Simulation summary

## MnNiTi2O6 (space group R3)
PET-OMat-S (machine-learned potential) results
remark: not the ground state
highest Gamma-point phonon wavenumber of the calculated cell: 748.4 cm⁻¹
ΔH_mix relative to MnTiO3 (R3c) and NiTiO3 (R3c): 5.471 meV/atom

## Cs3KCl4 (space group Pm-3m)
GGA-PBE results
highest Gamma-point phonon wavenumber of the calculated cell: 115.0 cm⁻¹
ΔH_mix relative to KCl (Fm-3m) and CsCl (Fm-3m): 24.18 meV/atom
Hill shear modulus: 6.60 GPa
Hill-averaged Young's modulus: 16.96 GPa
ν_VRH: 0.285
v_L (polycrystal): 2.765 km/s

## SiGeO4 (space group P6_3)
MACE-MPA-0 (machine-learned potential) results
highest Gamma-point phonon wavenumber of the calculated cell: 1142 cm⁻¹

## KNaTaNbO6 (space group Pmmm)
GGA-PBE results
highest Gamma-point phonon wavenumber of the calculated cell: 867.8 cm⁻¹

## Li2TaNbO6 (space group R3)
SevenNet-0 (machine-learned potential) results
highest Gamma-point phonon wavenumber of the calculated cell: 861.7 cm⁻¹
ΔH_mix relative to LiTaO3 (R3c) and LiNbO3 (R3c): 1.328 meV/atom

## SnGe3Se4 (space group Pm-3m)
LDA results
highest Gamma-point phonon wavenumber of the calculated cell: 148.0 cm⁻¹

## ferroelectric LiTaO3 (space group R3c)
GGA-PBE results
highest Gamma-point phonon wavenumber of the calculated cell: 883.5 cm⁻¹

## NbSb5O6 (space group I4/mmm)
MACE-MPA-0 (machine-learned potential) results
highest Gamma-point phonon wavenumber of the calculated cell: 386.2 cm⁻¹

## Si3Ge (space group P-4m2)
GFN1-xTB (tight binding) results
highest Gamma-point phonon wavenumber of the calculated cell: 435.5 cm⁻¹
enthalpy of mixing ΔH_mix with respect to pure Fd-3m silicon and Fd-3m germanium: -72.22 meV/atom

## ZnCdTe2 (space group P-4m2)
MACE-MPA-0 (machine-learned potential) results
highest Gamma-point phonon wavenumber of the calculated cell: 152.2 cm⁻¹
ΔH_mix relative to ZnTe (F-43m) and CdTe (F-43m): 11.33 meV/atom

## Ca2ScVO6 (space group I4/m)
CHGNet 0.3.0 (machine-learned potential) results
highest Gamma-point phonon wavenumber of the calculated cell: 807.1 cm⁻¹

## CsCdI3 (space group Pm-3m)
GGA-PBEsol results
highest Gamma-point phonon wavenumber of the calculated cell: 132.1 cm⁻¹

## K4ICl3 (space group Pm-3m)
PBE+SOC results
highest Gamma-point phonon wavenumber of the calculated cell: 169.4 cm⁻¹
ΔH_mix relative to KI (Fm-3m) and KCl (Fm-3m): 43.57 meV/atom

## AlGaSb2 (space group P-4m2)
LDA results
highest Gamma-point phonon wavenumber of the calculated cell: 334.4 cm⁻¹
ΔH_mix relative to GaSb (F-43m) and AlSb (F-43m): 3.572 meV/atom

## Sn3Si (space group P3m1)
PET-OMAD-S (machine-learned potential) results
highest Gamma-point phonon wavenumber of the calculated cell: 311.1 cm⁻¹
enthalpy of mixing ΔH_mix with respect to pure P63/mmc silicon and P63/mmc tin: 104.2 meV/atom

## Ba4SeS7 (space group P1)
r²SCAN results
highest Gamma-point phonon wavenumber of the calculated cell: 476.7 cm⁻¹
ΔH_mix relative to BaSe2 (C2/c) and BaS2 (C2/c): 5.520 meV/atom

## Pb3GeS4, two-dimensional crystal
SevenNet-l3i5 (machine-learned potential) results
highest Gamma-point phonon wavenumber of the calculated cell: 296.8 cm⁻¹

## Pb4Sn4S4TeSe3 (space group R3m)
GGA-PBE results
highest Gamma-point phonon wavenumber of the calculated cell: 177.1 cm⁻¹
ΔH_mix relative to PbSnSSe (R3m) and PbSnSTe (R3m): 6.771 meV/atom

## SrCaCu3O5 (space group Imm2)
MACE-MPA-0 (machine-learned potential) results
highest Gamma-point phonon wavenumber of the calculated cell: 524.1 cm⁻¹

## LiI (space group Fm-3m)
GGA-PBE results
highest Gamma-point phonon wavenumber of the calculated cell: 130.7 cm⁻¹

## NaLi3Cl4 (space group Pm-3m)
rev-vdW-DF2 results
highest Gamma-point phonon wavenumber of the calculated cell: 272.4 cm⁻¹
ΔH_mix relative to NaCl (Fm-3m) and LiCl (Fm-3m): 32.38 meV/atom

## CaHgP (space group P-62m)
PET-OMAD-S (machine-learned potential) results
highest Gamma-point phonon wavenumber of the calculated cell: 208.6 cm⁻¹

## HfTiO4 (space group I4_1md)
GGA-PBEsol results
highest Gamma-point phonon wavenumber of the calculated cell: 805.1 cm⁻¹
ΔH_mix relative to TiO2 (P42/mnm) and HfO2 (P42/mnm): 19.08 meV/atom

## Mg3PbO4 (space group I4mm)
SevenNet-l3i5+D3(BJ) (machine-learned potential) results
highest Gamma-point phonon wavenumber of the calculated cell: 588.4 cm⁻¹